DFT results

La2YF3At6 (space group Cm) by r2SCAN+D3(BJ) -> E_f -2.7 eV/atom
ordered ZrTe₀.₇₅Se₀.₂₅ (space group C2, No. 5) by LDA (remark: doubtful: it includes the strain energy of another functional's geometry) -> E_f -1.0 eV/atom
NaAg3SiSe4 (space group P-43m) by MS1 -> E_f -0.3 eV/atom
YTaN₂O (space group Pmc2₁, No. 26) by HSE06 (remark: doubtful: it includes the strain energy of another functional's geometry) -> E_f -2.0 eV/atom
Hf3ZrIn2C2 (space group P3m1) by MACE-MPA-0 (machine-learned potential) -> E_f -0.7 eV/atom
Hg₄ZnSeTe₄ (space group R3m, No. 160) by vdW-DF-cx -> E_f -0.1 eV/atom
HfTiMoCu (space group P4mm, No. 99) by PET-OMat-S (machine-learned potential) -> E_f -0.1 eV/atom
HfTi₂O (space group Cmmm, No. 65) by GGA-PBEsol -> E_f -1.5 eV/atom
TaPdCu4 (space group F-43m) by PET-OMat-S (machine-learned potential) -> E_f -0.1 eV/atom
Cu₂HgSiSTe₃ (space group Cm, No. 8) by r2SCAN+D3(BJ) (remark: doubtful: it includes the strain energy of another functional's geometry) -> E_f -0.2 eV/atom
Zn₃AsClI₂ (space group Pm, No. 6) by r²SCAN -> E_f -0.7 eV/atom
LiSn₂Br₅ (space group P1, No. 1) by GGA-PBEsol -> E_f -1.1 eV/atom
As₂TeSeCl₂ (space group P-1, No. 2) by r2SCAN+D3(BJ) -> E_f -0.4 eV/atom
MgScCuAg₃ (space group R3m, No. 160) by r2SCAN+D3(BJ)-ATM+SOC -> E_f -0.1 eV/atom
antimony(V) sulfide (space group C2/c, No. 15) by r2SCAN+D3(BJ)-ATM -> E_f -0.1 eV/atom
Ti₂Ta (space group Cmcm, No. 63) by GGA-PBEsol -> E_f 0.1 eV/atom
Sr₃CuAg₂As₃ (space group R32, No. 155) by GGA-PBEsol -> E_f -0.8 eV/atom
Sc₂Te₂O₆ClF (space group Pm, No. 6) by r2SCAN+D3(BJ) (remark: doubtful: it includes the strain energy of another functional's geometry) -> E_f -2.3 eV/atom
K₆Au₂IBr₃ (space group C2, No. 5) by WC (remark: doubtful: it includes the strain energy of another functional's geometry) -> E_f -1.2 eV/atom
K₂AlF₆ (space group P-3m1, No. 164) by r²SCAN -> E_f -3.1 eV/atom
La₂AuCu (space group Fm-3m, No. 225) by GGA-PBEsol -> E_f -0.4 eV/atom
WRu₂Si (space group P4/mmm, No. 123) by WC (remark: doubtful: it includes the strain energy of another functional's geometry) -> E_f -0.4 eV/atom
Sn₁₁C (space group P3m1, No. 156) by GGA-PBEsol -> E_f 0.3 eV/atom
Zr2S4Br3Cl (space group P1) by LDA -> E_f -1.6 eV/atom